Crystal & Space group & Case & Functional & Remark & Calculated band gap E$_g$ [eV] & lab value \\
\hline
Si$_3$C$_2$Ge & Imm2 & +0.8% uniaxial deformation along [100] & LAK & - & 0.00 & - \\
Al$_6$Se$_5$S & - & two-dimensional crystal, isotropic in-plane strain of +2% & HSEsol & - & 2.63 & - \\
layered hexagonal AlN & P63/mmc & started as P63/mmc & GW (G₀W₀@PBE) & - & 4.77 & AlN (wurtzite, P63mc): band gap = 6.23 eV \\
TaNbC$_2$ & P$\bar{6}$ & -0.8% (0001) biaxial strain & DFT-PBEsol & - & 0.00 & - \\
ScAlN$_2$ & P3m1 & P = 8 GPa & DFT-PBEsol & - & 3.21 & - \\
SrV$_2$ & P4$_3$32 & - & DFT (r2SCAN) & not the ground state & 0.00 & - \\
AlNbTe4 & I222 & +2.25% shear strain between [010] and [001] & rev-vdW-DF2 & - & 0.42 & - \\
MgLa$_2$TiO$_6$ & P2$_1$/c & +2% uniaxial deformation along [100] & rVV10 & - & 3.08 & - \\
Sn3S2Se4 & R3 & at 1.5 GPa & HSE06@PBE & - & 1.04 & - \\
cubic ScN & - & -0.8% uniaxial deformation along [110] & DFT-PBEsol & - & 0.00 & unstrained ScN (Fm-3m): band gap = 0.9 eV \\
AlB3Sb4 & Pmm2 & - & hybrid DFT (HSE06) & - & 0.00 & - \\
HfTaMoC$_3$ & P$\bar{3}$m1 & P = 10 GPa & DFT (r2SCAN) & - & 0.00 & - \\